Simulation summary

We ran PET-MAD (a learned potential) on oxygen on a monolayer of Ni on Cu(111) at -2% strain and found that its O adsorption energy at 1/4 ML is -3.77 eV, its O adsorption energy from 1/4 to 1/2 ML is -2.70 eV, its O adsorption energy from 1/2 to 1 ML is -0.966 eV and its upright O vibration at 1/4 ML is 539 cm⁻¹.